Simulation summary

Cl1 F6 Nb1 O2 (Pmmn) | r2SCAN+rVV10 | distance to the next valence band 0.00 eV
RbNaMgCl4 (P21/m) | r2SCAN+rVV10 | distance to the next valence band 0.00 eV
LaIn(AsO4)2 (I-4) | r2SCAN meta-GGA | distance to the next valence band 0.00 eV
C22H12F8N6NiO2 (P-1) | r2SCAN+rVV10 | distance to the next valence band 0.08 eV
Ga1 N1 O1 Zn1 (Pmc2_1) | r2SCAN meta-GGA | distance to the next valence band 0.08 eV
Ho1 La1 S3 (P2_1/m) | r2SCAN meta-GGA | distance to the next valence band 0.07 eV
C12H20O2 (P2_1) | r2SCAN+rVV10 | distance to the next valence band 0.01 eV
BaRh2(SeO3)4 (P2/c) | r2SCAN meta-GGA | distance to the next valence band 0.00 eV
Br5 Cs2 F1 Ge1 (I4mm) | r2SCAN+rVV10 | distance to the next valence band 0.16 eV
Bi1 Li5 O5 (C2/m) | r2SCAN meta-GGA | distance to the next valence band 0.11 eV
C5H11NO2S (C2/c) | r2SCAN+rVV10 | distance to the next valence band 0.00 eV
Hf1 K3 S8 Sm3 (R-3m) | r2SCAN+rVV10 | distance to the next valence band 0.00 eV
C13H4O2S5 (P-1) | r2SCAN+rVV10 | distance to the next valence band 0.28 eV
C7H3F3O2 (P2_1/c) | r2SCAN+rVV10 | distance to the next valence band 0.00 eV
Ag1 Br3 Cs4 (Cmmm) | r2SCAN+rVV10 | distance to the next valence band 2.28 eV
Sr1 Te4 Y2 (Cmcm) | r2SCAN+rVV10 | distance to the next valence band 0.06 eV
Ag1 Ge2 La1 S6 (C2/c) | r2SCAN meta-GGA | distance to the next valence band 0.18 eV
Ba3 Ca1 N6 Re2 (P-3m1) | r2SCAN meta-GGA | distance to the next valence band 0.55 eV
H1 Na1 Se1 (R3m) | r2SCAN meta-GGA | distance to the next valence band 0.00 eV
C11H14O5 (P2_1) | r2SCAN+rVV10 | distance to the next valence band 0.05 eV
TlPHS3 (C2/m) | r2SCAN meta-GGA | distance to the next valence band 0.00 eV
Cu1 O4 P1 (P2_1/c) | r2SCAN meta-GGA | distance to the next valence band 0.07 eV
Ga1 Mg2 N4 Ta1 (Pmn2_1) | r2SCAN meta-GGA | distance to the next valence band 0.00 eV
As3 O1 Sr3 Ta1 (Pnma) | r2SCAN+rVV10 | distance to the next valence band 0.00 eV
CaZn2N2 (P-3m1) | r2SCAN meta-GGA | distance to the next valence band 0.00 eV
NaPrTiO4 (P4/nmm) | r2SCAN meta-GGA | distance to the next valence band 0.00 eV
Sn(SO3)2 (P21/c) | r2SCAN meta-GGA | distance to the next valence band 0.20 eV
N12 P6 Pb4 S1 (I-43m) | r2SCAN meta-GGA | distance to the next valence band 0.02 eV
Ag2 Ba1 Cl6 K2 (C2/m) | r2SCAN+rVV10 | distance to the next valence band 0.08 eV
Au2 Cu2 Se7 (P-1) | r2SCAN+rVV10 | distance to the next valence band 0.09 eV
As1 Ba1 Se2 (C2) | r2SCAN+rVV10 | distance to the next valence band 0.15 eV
Ca2 Hf1 O4 (Pbam) | r2SCAN meta-GGA | distance to the next valence band 0.02 eV